Calculated properties

Compound	Space group	System	Method	Remark	Highest Γ-point phonon frequency [cm^-1]
ZrHf2Se6	#148	-	rVV10	without LO-TO splitting	217
K2ThBr6	P-31m	+2% uniaxial strain along [11-20], other dimensions held	PET-OMat-S+D3(BJ) (machine-learned potential)	without LO-TO splitting	174
HfZrTiS6	P3m1	-	rVV10	without LO-TO splitting	346
NiFrH	#63	-	PET-MAD-S 1.6 (machine-learned potential)	without LO-TO splitting	1453
MoTa4	#166	-	r²SCAN	without LO-TO splitting	210
TaNbIr4Al6	I4/mmm	-	GGA-PBEsol	without LO-TO splitting	435
Co2YP2	#139	-	GGA-PBEsol	without LO-TO splitting	397
ordered ZnS0.25Se0.75	#156	at 6 GPa	HSE	without LO-TO splitting	346
ordered LiSn0.5Ge0.5SeS	#42	-	r²SCAN	without LO-TO splitting	377
TiNa2K2Te4	#21	-	GGA-PBEsol	without LO-TO splitting	285
AlAgMo3Ti3	#146	-	GGA-PBEsol	without LO-TO splitting	326
BiNO2F6	#65	-	r2SCAN+D3(BJ)	without LO-TO splitting	2453
SnGe	Imm2	-	GFN1-xTB (tight binding)	without LO-TO splitting	255
ordered Cd0.4Zn0.6O	#8	-	MACE-MPA-0 (machine-learned potential)	without LO-TO splitting	503
PbAuAs	#156	on the lattice of AuSbAs	HSE	without LO-TO splitting	173
ordered Cd0.5Hg0.5S	#160	at 6 GPa	r²SCAN	without LO-TO splitting	328
BaSnWO6	P312	-	HSE	without LO-TO splitting	801
CoNiCu2	#123	-	r²SCAN	without LO-TO splitting	276
ordered In0.2Al0.8P0.6As0.4	#44	-3.6% biaxial strain in the (001) plane	GGA-PBEsol	without LO-TO splitting	462
Ag4SrSb2	#166	+3% uniaxial strain along [11-20]	r²SCAN	without LO-TO splitting	135
Ta2Hf2CN	#65	-	GGA-PBEsol	without LO-TO splitting	698
PtS2Cl2	#12	+0.8% uniaxial strain along [010]	vdW-DF3-opt2	without LO-TO splitting	429
Cd2ZnSe3	#156	-1% uniaxial strain along [0001]	Stillinger-Weber (force field)	without LO-TO splitting	316
TaHf3C	#221	-	LDA+SOC	without LO-TO splitting	570